DFT-LDA gives α-TiCl3 (space group R-3) a density of states N(E) averaged over approximately E_F ± 0.2 eV of 0.675 states/eV per atom, a spin polarization near the Fermi level of 95.48 % and a largest local spin magnetic moment μ_spin of 0.845 μB.